First-principles data

dissociation of SiF2I2* into SiFI2* and F* on the Si-terminated HfSi(210) surface (lattice parameters b < c < a) by harmonic transition-state theory on rev-vdW-DF2 (remark: this method missed its lab check on barriers; an adsorbate has partly split; it probably has a faster way to split) → log10 of the forward rate constant in s⁻¹ (200 °C) 3.7, log10 of the forward rate constant in s⁻¹ (300 °C) 5.4, log10 of the forward rate constant in s⁻¹ (400 °C) 6.5